{"compound": "α-Al2O3", "system": "Ni incorporated on the Al sublattice (Ni_Al), charge 0, spin 1/2, about C1 symmetry, nucleus: O with 3 Al at 1.88 to 2.00 Å and 1 Ni at 1.89 Å, 1.89 Å from the atom with the most spin", "method": "DD-PBE0 on HSE06 geometries", "isotropic part of the ¹⁷O hyperfine tensor [MHz]": 2.01, "¹⁷O anisotropic hfi parameter (A∥ − a)/2 [MHz]": 6.35, "¹⁷O CQ [MHz]": -4.95, "site spin magnetisation (Voronoi-cell integration) [electrons]": -0.047}
{"compound": "normal-density amorphous SiO2 generated by bond switching", "system": "one NO molecule, most favorable site in one cell, center to nearest glass atom 3.2 Å before insertion, shortest contact after insertion 3.16 Å for O–O", "method": "PBE0-D3(BJ) on r²SCAN+rVV10 geometries", "remark": "not checked against measurements; the glass is a bond-switching model; the search can miss sites where the gas takes an electron or reacts", "dissolution energy (referenced to the free gas, negative if favorable) [eV]": -0.29}
{"compound": "InGaZnO4", "space_group": "P2/m", "system": "Zn-W pair (Zn_Ga–W_In), with an ordered cation distribution, In sublattice site surrounded by 6 O at 2.19 Å on average, net spin moment 1 μB when the charge is +1 and 2 μB when it is 0, in a metastable geometry when it is +1", "method": "r²SCAN", "remark": "one charge would lose its carrier to a band; such values missed their lab check", "energy released on relaxing charge state +1 from the equilibrium geometry of charge state 0 to its own [eV]": 0.80, "Huang–Rhys factor in charge state +1, starting from the geometry of charge state 0": 17, "effective phonon energy ħΩ in charge state +1, along the +1/0 configuration coordinate [meV]": 40, "effective phonon energy ħΩ in charge state 0, along the +1/0 configuration coordinate [meV]": 38, "0 K emission peak width (FWHM) for capture of a VBM hole by the 0 charge state [eV]": 0.47}
{"compound": "Cu(111) with no preadsorbed species", "system": "band of the skeletal bend at N bonded to two C and two Cu (mixed with the antisymmetric Cu-N stretch of N bonded to two C and two Cu; the lower in wavenumber of 2 such; one mode per cell) at the reacting site after the step SiMe3(NMe2) → SiMe3* + NMe2*, cell covering 0.9 square nanometres", "method": "rev-vdW-DF2", "remark": "not checked against measurements; the product may have lower forms", "IR intensity per cell with the field normal to the surface [km/mol]": 0.0}
{"compound": "reaction TiCpCl3* → Ti(cyclo[CCHCHCHCH])Cl3* + H* on Al-terminated γ-TiAl(110) precovered with 17.5 Al per nm²", "system": "1.37 nm² of surface per periodic cell", "method": "harmonic transition-state theory on r²SCAN+rVV10//rev-vdW-DF2", "remark": "the same calculation in rev-vdW-DF2 missed its lab check on clean surfaces' barriers; the energy of spin polarization is rev-vdW-DF2's; an adsorbed state may be short-lived; the barrier may be too low, as DFT didn't follow the whole path; the saddle is mainly another motion than the bond's breaking; the slab's lower magnetic state isn't used; may be too fast, as any rise to the separated fragments isn't counted", "log10 of the rate constant of the forward reaction in s⁻¹ at 200 °C": -0.7, "log10 of the rate constant of the forward reaction in s⁻¹ at 300 °C": 1.5, "log10 of the rate constant of the forward reaction in s⁻¹ at 400 °C": 3.1}
{"compound": "the second intermediate in the aqueous cleavage of the Sn-O bond of Sn(OH)3-OZn(OH)(H2O)2 (a cluster model of an oxide of In, Ga, Zn or Sn, such as IGZO or ITO) by H2O2 (keeping its O-O bond)", "system": "3 further explicit waters, etchant at 1 mol/L, a path on which the metal first binds the new group; at this point: with the bond whole and a new group other than water on the metal", "method": "ωB97M-V/SMD//B3LYP-D4", "WBI of the Sn–O bond to the leaving group": 0.42, "intrinsic atomic orbital (IAO) charge of the departing oxygen [e]": -0.99}
{"compound": "LaF3 surface with (0001) orientation", "system": "ligand transfer F* + BBr3 → Br* + BFBr2, which hands Br to a top La atom (originally bonded to 9 F), simulation cell with a 1.33 nm² cross-section parallel to the surface", "method": "rev-vdW-DF2//r²SCAN+rVV10", "remark": "r2SCAN+rVV10 missed its lab check on barriers; a lower path may exist; a more strongly bound state lies off this path", "maximum energy climb along the path through desorption, from any state to a later one [eV]": 1.02}
{"compound": "Ta at the Rh(111)/β-Si3N4(0001) coincidence interface", "system": "most compressed Rh site, solute density 1/1.56 nm⁻², coincidence cell 25:3, twist 30°, ε(Si3N4) = 2%, 2%", "method": "r²SCAN", "remark": "not checked against measurements; an idealized interface, with no sites tried inside the Si3N4", "energy of the segregated solute minus that of the solute on a substitutional site in bulk Rh [eV]": -0.13}